Crystal & Symmetry & System & Method & Remark & Result \\
\hline
F1 Rb3 Te1 & Pm-3m, cubic & - & GGA-PBEsol & without LO-TO splitting & maximum zone-center phonon frequency (no LO-TO splitting) 188 1/cm \\
Cs3Au2Br (cesium gold bromide) & P4/mmm, tetragonal & - & MACE-MPA-0 (machine-learned potential) & - & volume 41.3 Å³/atom \\
KAuI2 (potassium gold iodide) & P6_3/mmc, hexagonal & - & GGA-PBEsol & - & E_form -0.81 eV atom⁻¹ \\
Co2SbAsS2 & P21 & - & GGA-PBEsol & without LO-TO splitting & maximum zone-center phonon frequency (no LO-TO splitting) 387 1/cm \\
Ga4 P1 Sb3 & R3m, rhombohedral & - & GGA-PBEsol & - & E_form -0.14 eV atom⁻¹ \\
Mg2 S1 Te3 Zn2 & Pmm2, orthorhombic & - & GGA-PBEsol & - & incompressibility 47 GPa \\
intermetallic Ta4W2Mo3 & P-3m1, trigonal & - & GGA-PBEsol & - & volume 16.3 Å³/atom \\
C1 Hf3 N3 Ti1 & P3m1, trigonal & - & PET-OMat-S (machine-learned potential) & - & volume 11.4 Å³/atom \\
MgZnSe2 (magnesium zinc selenide) & Pmn2_1, orthorhombic & - & GGA-PBEsol & without LO-TO splitting & maximum zone-center phonon frequency (no LO-TO splitting) 269 1/cm \\
intermetallic TaRh2Cu & Pmmm, orthorhombic & - & r²SCAN & - & density of electronic states g(E) within roughly 0.2 eV on either side of the Fermi level 0.347 states/eV per atom; average v_F 3.362 10⁵ m/s \\
ScKF4 & P4/mmm & on the lattice of ScAgF4 & HSE & - & computed electronic band gap 7.72 eV \\
NiAs-type NbS & P63/mmc & +2% uniaxial strain along [1-100] & r²SCAN & - & lowest zone-center optical phonon frequency (negative if imaginary) 140.6 1/cm \\
CaZnP (calcium zinc phosphide) & C2/m, monoclinic & +3% strain applied along the [010] axis & GGA-PBEsol & - & total energy per atom referenced to zero strain 3.862 meV/atom; stress along the uniaxial loading direction (positive for tension) 1.937 GPa \\
C1 O1 V2 & P4/mmm, tetragonal & - & r2SCAN-L & not the ground state; doubtful & magnetic moment per atom 0.26 μ_B/atom \\
Al3 As2 Ga2 P3 & R3m, rhombohedral & - & MACE-MPA-0 (machine-learned potential) & - & VRH shear modulus G 40.34 GPa; E_VRH 104.4 GPa; elastic constant C11 148.5 GPa; elastic constant C12 59.34 GPa; elastic constant C13 47.55 GPa; elastic constant C33 155.8 GPa \\
ScInCdSe3 & Cmcm & - & TM & - & E_form -0.91 eV atom⁻¹ \\